DFT results

With RPBE, we obtain for magnesium oxide [#225] (in tension along [100], other stresses relaxed) (remark: past the first instability in r2SCAN) a tensile stress (true) at 10% extension of 10.9 GPa.
Calculations on a Zn atom (neighbours O at 1.92, 2.02 and 2.14 Å; H at 1.60 Å; nearest metal Zn at 2.99 Å; 1.6 Å from the defect) at an O vacancy holding one H (charge 0; as H on metal; the missing O was bonded to 1 Ga and 2 Zn; nearest metals Zn at 1.7 Å, Ga at 1.8 Å, Zn at 2.1 Å, Zn at 3.1 Å and Zn at 3.2 Å) in amorphous In-Ga-Zn-O (In:Ga:Zn = 1:1:4) with LAK on r2SCAN geometries (remark: not checked against measurements; a learned potential made the glass; it may ionize in a larger cell; the isotropic part lacks core polarization; this form is never the stable one in HSE06) yield a ⁶⁷Zn isotropic hyperfine parameter A_iso of 39.8 MHz, a principal value of A(⁶⁷Zn) with the smallest magnitude of 35.8 MHz, a ⁶⁷Zn HFC tensor principal value of intermediate magnitude of 37.3 MHz and a largest-magnitude principal value of the ⁶⁷Zn hyperfine tensor of 46.4 MHz.
Calculations on an O atom (neighbours Ga at 1.84 Å (which has 4 O), Zn at 1.99 Å (3 O), In at 2.14 Å (5 O); 2.62 Å from the defect) at an O vacancy with one H 2.3 Å away (charge -1; as H on metal; the missing O was bonded to 2 In and 1 Zn; the metals nearest to the vacant site are In at 1.6 Å, In at 1.8 Å, Zn at 2.3 Å, Zn at 2.8 Å and Zn at 3.3 Å) in amorphous In-Ga-Zn-O (In:Ga:Zn = 2:1:2) with HSE06 ΔSCF on r2SCAN geometries (remark: not checked against measurements; a learned potential made the glass; metals trap two of the electrons, and in HSE06 such forms are almost never as stable as charge +1; without the cell's charged background, about 0.2 eV higher per unit of positive charge) yield an O 1s core-level binding energy shift relative to the O average in the defect-free film of -0.17 eV.
With r2SCAN-D4//ωB97X-D3(BJ), we obtain for the gas-phase ion-pair formation e⁻ + LaH(OiPr)2 → LaH(OiPr)⁺ + OiPr⁻ + e⁻ (remark: not checked against measurements) a thermodynamic threshold (T = 0 K) of 8.03 eV.
Calculations on the reaction La-O + H2 → La-H + H-O of one molecule with one La-O bond in La2Si2O7 in the amorphous state (lowest found in a search over such bonds) with r2SCAN on r2SCAN+rVV10 geometries (remark: barely checked against measurements; a learned potential made the glass; probably about 0.2 eV too low, to judge by coupled cluster on molecules; the search is unsure in glasses with a metal; the attacked bond doesn't fully break) yield an E_TS (vs. free gas + empty glass) of 0.47 eV.
With rev-vdW-DF2//r2SCAN+rVV10, we obtain for the reaction 1/2 Cl2(g) → Cl(surface) on initially bare 4H-SiC(11-20), after adsorbing 14.9 Cl per nm² (1.07 nm² cell) (remark: r2SCAN+rVV10 missed its lab check on metals; a rebuilt layer, which a real surface needn't reach) an average reaction energy from zero to this coverage of -1.77 eV and a ΔE_r averaged over the coverage interval starting at 11.2 nm⁻² and ending at this coverage of -1.46 eV.
With rev-vdW-DF2, we obtain for (CH3)2NNH2* → CH3N(CH2)NH2* + H* on Ru(0001) precovered with 5.9 CH3/nm² (1.02 nm² cell) a stretched C-H bond length in the TS geometry (bond breaking) of 1.38 angstrom, a rigid-slab imaginary frequency at the first-order saddle point, given as a positive number of 777 1/cm, a net charge on the adsorbate at the saddle point (Bader partitioning) of 0.03 e and a zero-point energy correction to the forward activation energy of -0.12 eV.
Calculations on gaseous La(NH2)(OiPr)2 (name: amidodiisopropoxolanthanum) with ωB97X-D3(BJ) yield a net atomic charge of lanthanum in the Hirshfeld scheme of 0.99 e, a Hirshfeld fragment charge of the amide (NH2) ligand of -0.32 e and a Hirshfeld charge on each isopropoxo ligand of -0.34 e.